{"formula": "orthorhombic Fe₁₁WGd", "sg": "Imm2", "xc": "PBE+U", "lattice constant a [Å]": 4.689, "lattice constant b [Å]": 8.465, "lattice constant c [Å]": 8.557}
{"formula": "orthorhombic TaHfSi", "sg": "Amm2", "case": "-1.5% [010] uniaxial strain", "xc": "DFT (PBE)", "lattice constant a [Å]": 4.492, "lattice constant b [Å]": 3.472, "lattice constant c [Å]": 13.47, "density [g/cm³]": 12.25, "mean distance to the nearest neighbour [Å]": 2.767, "shortest distance from Ta to its first shell of neighbours [Å]": 2.686}